{"formula": "Ac3GeSe2", "sg": "Immm", "xc": "r2SCAN+rVV10", "formation energy [eV/atom]": -1.86}
{"formula": "GeSi5", "sg": "I-4m2", "xc": "r2SCAN+rVV10", "formation energy [eV/atom]": 0.01}
{"formula": "VIn3O4", "sg": "P63", "xc": "r2SCAN+U", "density [g/cm³]": 4.73, "energy above competing phases [meV/atom]": 192}
{"formula": "CuHgGaTe3", "sg": "Cm", "xc": "HSE06 with spin-orbit coupling", "band gap with spin-orbit coupling in HSE06 [eV]": 0.29, "spin splitting at the valence edge in HSE06 [meV]": 20, "linear coefficient of the valence edge's spin splitting in HSE06 [eV Å]": 1.32, "share of Rashba's pattern in the valence edge's spins in HSE06 [%]": 79, "share of the valence edge's spins on one axis in HSE06 [%]": 90, "overall share of the valence edge's spins on one axis in HSE06 [%]": 79}
{"formula": "IrTcSi3", "sg": "Pbcn", "case": "temperature: 300", "xc": "Boltzmann equation in r2SCAN", "mean lattice thermal conductivity at 300 K by the Boltzmann equation in r2SCAN [W/(m K)]": 3.96, "lattice thermal conductivity in its worst direction at 300 K by the Boltzmann equation in r2SCAN [W/(m K)]": 3.15, "ratio of the best direction's lattice thermal conductivity to the worst's at 300 K by the Boltzmann equation in r2SCAN": 1.48, "mean width of the phonons, as a share of their frequency, at 300 K by the Boltzmann equation in r2SCAN [%]": 1.70, "share of the lattice thermal conductivity that is tunnelling between modes at 300 K by the Boltzmann equation in r2SCAN [%]": 11.00}
{"formula": "Cd3Hg3TlGeSb3Se12", "sg": "R3", "xc": "r2SCAN+rVV10", "magnetic moment [μB/atom]": 0.00}
{"formula": "PbCa2(102) surface", "sg": "Pnma", "xc": "r2SCAN", "surface energy [J/m2]": 0.72}
{"formula": "Be", "sg": "R-3m", "xc": "vdW-DF3-opt2", "calculated band gap [eV]": 0.00, "expt.": "Be (α): band gap 0 eV (a metal, no gap)"}
{"formula": "Hg4AuSr(11-20) surface", "sg": "P-6", "xc": "r2SCAN", "surface energy [J/m2]": 0.36}
{"formula": "Zn3TeS2", "sg": "Cc", "xc": "r2SCAN", "volume [Å³/atom]": 22.3}
{"formula": "Pt3NaP", "sg": "P4/nmm", "xc": "PBEsol", "volume [Å³/atom]": 16.7}
{"formula": "Ta2YCaO3N3(01-15) surface", "sg": "R3", "xc": "r2SCAN", "surface energy [J/m2]": 1.55}